Calculated properties

compound; symmetry; method; result
CsCl-type YRh; -; r2SCAN, harmonic; "lowest zone-center optical phonon frequency from r2SCAN (imaginary modes shown as negative) 144 cm⁻¹; r2SCAN maximum zone-center phonon frequency without the nonanalytic correction 144 cm⁻¹; lowest r2SCAN phonon frequency at zone-boundary points q = G/2 (negative if imaginary) 87 cm⁻¹; softest unstable phonon frequency calculated with the r2SCAN functional (negative, or 0 if there is none) 0 cm⁻¹; maximum phonon frequency (r2SCAN) 214 cm⁻¹; mode-averaged phonon frequency ω_avg from the r2SCAN meta-GGA 128 cm⁻¹"
NbSe2I2; C2/m; r2SCAN+D4; formation energy from the elements -0.68 eV per atom